| compound | theory | remark | activation barrier from the adsorbed reactant [eV] |
|---|---|---|---|
| the reaction cyclo[BBB]* → BBB* on Ru(10-15) | rev-vdW-DF2 | this method missed its lab check | 0.24 |